First-principles data

Sr₂GdO₄ in Pbam
functional: r2SCAN meta-GGA
root-mean-square displacement of strontium atoms along a at 298 K: 0.074 Å
root-mean-square displacement of strontium atoms along b at 298 K: 0.091 Å
square root of the c-axis mean-square displacement (MSD) of Sr at 298 K: 0.078 Å
root-mean-square displacement of gadolinium atoms along a at 298 K: 0.072 Å
root-mean-square displacement of gadolinium atoms along b at 298 K: 0.072 Å
square root of the c-axis mean-square displacement (MSD) of Gd at 298 K: 0.065 Å

ScIr3B4 in P63/m
functional: r2SCAN meta-GGA
square root of the c-axis mean-square displacement (MSD) of Sc at 298 K: 0.060 Å
root mean square atomic displacement (Sc, ⊥ c, 298 K): 0.060 Å
square root of the c-axis mean-square displacement (MSD) of Ir at 298 K: 0.052 Å
root mean square atomic displacement (Ir, ⊥ c, 298 K): 0.053 Å
square root of the c-axis mean-square displacement (MSD) of B at 298 K: 0.073 Å
root mean square atomic displacement (B, ⊥ c, 298 K): 0.073 Å

GaCrS₃ in Pnma
functional: r2SCAN meta-GGA
root-mean-square displacement of gallium atoms along a at 298 K: 0.107 Å
root-mean-square displacement of gallium atoms along b at 298 K: 0.088 Å
square root of the c-axis mean-square displacement (MSD) of Ga at 298 K: 0.101 Å
root-mean-square displacement of chromium atoms along a at 298 K: 0.090 Å
root-mean-square displacement of chromium atoms along b at 298 K: 0.077 Å
square root of the c-axis mean-square displacement (MSD) of Cr at 298 K: 0.085 Å

SrYCuTe₂Se in Cmcm
functional: r²SCAN+rVV10
root-mean-square displacement of selenium atoms along a at 298 K: 0.093 Å
root-mean-square displacement of selenium atoms along b at 298 K: 0.097 Å
square root of the c-axis mean-square displacement (MSD) of Se at 298 K: 0.086 Å

BiMg₂ZrO₆ in R3
functional: r2SCAN meta-GGA
square root of the c-axis mean-square displacement (MSD) of O at 298 K: 0.083 Å
root mean square atomic displacement (O, ⊥ c, 298 K): 0.075 Å

Al₃O₃N in R3̄m
functional: r2SCAN meta-GGA
square root of the c-axis mean-square displacement (MSD) of Al at 298 K: 0.054 Å
root mean square atomic displacement (Al, ⊥ c, 298 K): 0.056 Å
square root of the c-axis mean-square displacement (MSD) of O at 298 K: 0.060 Å
root mean square atomic displacement (O, ⊥ c, 298 K): 0.058 Å
square root of the c-axis mean-square displacement (MSD) of N at 298 K: 0.052 Å
root mean square atomic displacement (N, ⊥ c, 298 K): 0.057 Å

CuMg₂InSe₄ in Cm
functional: r²SCAN+rVV10
root-mean-square displacement of indium atoms along a at 298 K: 0.130 Å
root-mean-square displacement of indium atoms along b at 298 K: 0.124 Å
square root of the c-axis mean-square displacement (MSD) of In at 298 K: 0.130 Å
root-mean-square displacement of selenium atoms along a at 298 K: 0.126 Å
root-mean-square displacement of selenium atoms along b at 298 K: 0.121 Å
square root of the c-axis mean-square displacement (MSD) of Se at 298 K: 0.128 Å

SrLa3Mn3CrO12 in R3
functional: r²SCAN+U
square root of the c-axis mean-square displacement (MSD) of Cr at 298 K: 0.055 Å
root mean square atomic displacement (Cr, ⊥ c, 298 K): 0.054 Å
square root of the c-axis mean-square displacement (MSD) of O at 298 K: 0.097 Å
root mean square atomic displacement (O, ⊥ c, 298 K): 0.087 Å

Na₄BiIn₃S₈ in R3̄m
functional: r2SCAN meta-GGA
square root of the c-axis mean-square displacement (MSD) of Na at 298 K: 0.127 Å
root mean square atomic displacement (Na, ⊥ c, 298 K): 0.139 Å
square root of the c-axis mean-square displacement (MSD) of Bi at 298 K: 0.102 Å
root mean square atomic displacement (Bi, ⊥ c, 298 K): 0.086 Å
square root of the c-axis mean-square displacement (MSD) of In at 298 K: 0.109 Å
root mean square atomic displacement (In, ⊥ c, 298 K): 0.091 Å

Ca₂LuRuO₆ in P2₁/c
functional: r2SCAN meta-GGA
root-mean-square displacement of ruthenium atoms along a at 298 K: 0.053 Å
root-mean-square displacement of ruthenium atoms along b at 298 K: 0.051 Å
square root of the c-axis mean-square displacement (MSD) of Ru at 298 K: 0.053 Å
root-mean-square displacement of oxygen atoms along a at 298 K: 0.082 Å
root-mean-square displacement of oxygen atoms along b at 298 K: 0.081 Å
square root of the c-axis mean-square displacement (MSD) of O at 298 K: 0.084 Å

YBiNi₂O₆ in R3
functional: r²SCAN+U
square root of the c-axis mean-square displacement (MSD) of O at 298 K: 0.082 Å
root mean square atomic displacement (O, ⊥ c, 298 K): 0.076 Å

CuWO4 in P-1
functional: r2SCAN meta-GGA
root-mean-square displacement of oxygen atoms along a at 298 K: 0.100 Å
root-mean-square displacement of oxygen atoms along b at 298 K: 0.092 Å
square root of the c-axis mean-square displacement (MSD) of O at 298 K: 0.088 Å

Ca(OH)₂ in C2/c
functional: r2SCAN meta-GGA
root-mean-square displacement of calcium atoms along a at 298 K: 0.098 Å
root-mean-square displacement of calcium atoms along b at 298 K: 0.091 Å
square root of the c-axis mean-square displacement (MSD) of Ca at 298 K: 0.087 Å
root-mean-square displacement of oxygen atoms along a at 298 K: 0.106 Å
root-mean-square displacement of oxygen atoms along b at 298 K: 0.103 Å
square root of the c-axis mean-square displacement (MSD) of O at 298 K: 0.106 Å

Na3FeO3 in P21/c
functional: r²SCAN+U
root-mean-square displacement of sodium atoms along a at 298 K: 0.114 Å
root-mean-square displacement of sodium atoms along b at 298 K: 0.117 Å
square root of the c-axis mean-square displacement (MSD) of Na at 298 K: 0.112 Å
root-mean-square displacement of iron atoms along a at 298 K: 0.077 Å
root-mean-square displacement of iron atoms along b at 298 K: 0.084 Å
square root of the c-axis mean-square displacement (MSD) of Fe at 298 K: 0.075 Å

Tutton salt Tl₂Ni(SO₄)₂·6H₂O
functional: r²SCAN+U
root-mean-square displacement of hydrogen atoms along a at 298 K: 0.190 Å
root-mean-square displacement of hydrogen atoms along b at 298 K: 0.191 Å
square root of the c-axis mean-square displacement (MSD) of H at 298 K: 0.185 Å
root-mean-square displacement of sulfur atoms along a at 298 K: 0.143 Å
root-mean-square displacement of sulfur atoms along b at 298 K: 0.133 Å
square root of the c-axis mean-square displacement (MSD) of S at 298 K: 0.129 Å

RbInS₂ in I4/mcm
functional: r²SCAN+rVV10
square root of the c-axis mean-square displacement (MSD) of Rb at 298 K: 0.116 Å
root mean square atomic displacement (Rb, ⊥ c, 298 K): 0.147 Å
square root of the c-axis mean-square displacement (MSD) of In at 298 K: 0.089 Å
root mean square atomic displacement (In, ⊥ c, 298 K): 0.134 Å
square root of the c-axis mean-square displacement (MSD) of S at 298 K: 0.106 Å
root mean square atomic displacement (S, ⊥ c, 298 K): 0.129 Å

Ba₂AgTeO₆ in I4/m
functional: r2SCAN meta-GGA
square root of the c-axis mean-square displacement (MSD) of O at 298 K: 0.120 Å
root mean square atomic displacement (O, ⊥ c, 298 K): 0.102 Å

Cu₂HgGeTeSe₃ in Cm
functional: r²SCAN+rVV10
root-mean-square displacement of copper atoms along a at 298 K: 0.137 Å
root-mean-square displacement of copper atoms along b at 298 K: 0.138 Å
square root of the c-axis mean-square displacement (MSD) of Cu at 298 K: 0.144 Å
root-mean-square displacement of mercury atoms along a at 298 K: 0.147 Å
root-mean-square displacement of mercury atoms along b at 298 K: 0.169 Å
square root of the c-axis mean-square displacement (MSD) of Hg at 298 K: 0.150 Å

TlV5S8 in Cm
functional: r2SCAN meta-GGA
root-mean-square displacement of thallium atoms along a at 298 K: 0.230 Å
root-mean-square displacement of thallium atoms along b at 298 K: 0.152 Å
square root of the c-axis mean-square displacement (MSD) of Tl at 298 K: 0.196 Å
root-mean-square displacement of vanadium atoms along a at 298 K: 0.084 Å
root-mean-square displacement of vanadium atoms along b at 298 K: 0.079 Å
square root of the c-axis mean-square displacement (MSD) of V at 298 K: 0.082 Å

Ni2AuSn4 in R-3m
functional: r2SCAN meta-GGA
square root of the c-axis mean-square displacement (MSD) of Ni at 298 K: 0.080 Å
root mean square atomic displacement (Ni, ⊥ c, 298 K): 0.090 Å
square root of the c-axis mean-square displacement (MSD) of Au at 298 K: 0.075 Å
root mean square atomic displacement (Au, ⊥ c, 298 K): 0.104 Å
square root of the c-axis mean-square displacement (MSD) of Sn at 298 K: 0.088 Å
root mean square atomic displacement (Sn, ⊥ c, 298 K): 0.084 Å

CdIn2SnAs4 in I-42m
functional: r²SCAN+rVV10
square root of the c-axis mean-square displacement (MSD) of Cd at 298 K: 0.132 Å
root mean square atomic displacement (Cd, ⊥ c, 298 K): 0.129 Å
square root of the c-axis mean-square displacement (MSD) of In at 298 K: 0.115 Å
root mean square atomic displacement (In, ⊥ c, 298 K): 0.114 Å
square root of the c-axis mean-square displacement (MSD) of Sn at 298 K: 0.100 Å
root mean square atomic displacement (Sn, ⊥ c, 298 K): 0.104 Å

BeB₂C₂ in Pmmn
functional: r2SCAN meta-GGA
root-mean-square displacement of beryllium atoms along a at 298 K: 0.080 Å
root-mean-square displacement of beryllium atoms along b at 298 K: 0.069 Å
square root of the c-axis mean-square displacement (MSD) of Be at 298 K: 0.080 Å
root-mean-square displacement of boron atoms along a at 298 K: 0.052 Å
root-mean-square displacement of boron atoms along b at 298 K: 0.072 Å
square root of the c-axis mean-square displacement (MSD) of B at 298 K: 0.052 Å

Gd(SO₄)Cl in P2₁/c
functional: r2SCAN meta-GGA
root-mean-square displacement of chlorine atoms along a at 298 K: 0.103 Å
root-mean-square displacement of chlorine atoms along b at 298 K: 0.126 Å
square root of the c-axis mean-square displacement (MSD) of Cl at 298 K: 0.118 Å
root-mean-square displacement of oxygen atoms along a at 298 K: 0.105 Å
root-mean-square displacement of oxygen atoms along b at 298 K: 0.112 Å
square root of the c-axis mean-square displacement (MSD) of O at 298 K: 0.113 Å

K3VS4 in Pnma
functional: r²SCAN+rVV10
root-mean-square displacement of potassium atoms along a at 298 K: 0.154 Å
root-mean-square displacement of potassium atoms along b at 298 K: 0.186 Å
square root of the c-axis mean-square displacement (MSD) of K at 298 K: 0.156 Å
root-mean-square displacement of vanadium atoms along a at 298 K: 0.110 Å
root-mean-square displacement of vanadium atoms along b at 298 K: 0.129 Å
square root of the c-axis mean-square displacement (MSD) of V at 298 K: 0.112 Å